Computed values

Calculations on a silver substitutional on indium (AgIn) in Ta<sub>3</sub>In [Pm-3n] (1 in 8) with r²SCAN+SOC yield a substitution energy of 0.86 eV.
Calculations on Cu substituting for Mg in MgAlNO [Pca21] (1 in 8) with DD-RSH-CAM yield a calculated widest gap near the Fermi level of 5.506 eV, a calculated gap between filled and empty levels of 5.506 eV, a net spin moment of the cell of 1 μB and a largest spin moment on one atom of 0.891 μB.
Calculations on a hydrogen substitutional on carbon (HC) (site 1 of 3) in Hf<sub>3</sub>Zr<sub>2</sub>C<sub>3</sub>N<sub>2</sub> [Cm] (1 in 9) with r²SCAN+SOC (remark: doubtful: it includes the strain energy of another functional's geometry) yield a substitution energy of 1.84 eV.
Calculations on an arsenic substitutional on selenium (AsSe) (site 2 of 5) in Cd<sub>8</sub>S<sub>3</sub>Se<sub>5</sub> [P3m1] (1 in 15) with r2SCAN (remark: doubtful: the moment doesn't fit the electron count, so bands are partly filled on this k-mesh) yield a net spin moment of the cell of 0.556 μB and a largest spin moment on one atom of 0.184 μB.
With PBEsol, we obtain for a lead substitutional on lithium (PbLi) (6-fold site) in Li<sub>4</sub>NCl [C2/m] (under -1.5% of biaxial strain in the (10-10) plane (on the ordered crystal's own axes), 1 in 16) a mean distance from the doped site to its 6 nearest neighbours of 2.706 Å and a change in volume per atom of 31.61 %.
With SG4, we obtain for CsLaTe<sub>2</sub> [R3m] a mean electronic relative permittivity of 6.131, a long-wavelength refractive index (mean over directions) of 2.476 and a birefringence (extraordinary less ordinary index) of -0.298.
Calculations on a neutral copper vacancy (VCu) (site 6 of 7) in MnCu<sub>14</sub>Zn [Amm2] (48-atom cell, from the pure elements) with r²SCAN+rVV10 (remark: doubtful: it includes the strain energy of another functional's geometry) yield a formation energy of 1.40 eV.
Calculations on a selenium substitutional on sulfur (SeS) (site 2 of 6) in Hf<sub>5</sub>S<sub>6</sub>Te<sub>4</sub> [P3m1] (1 in 18) with LDA (remark: doubtful: it includes the strain energy of another functional's geometry) yield a substitution energy of 0.60 eV.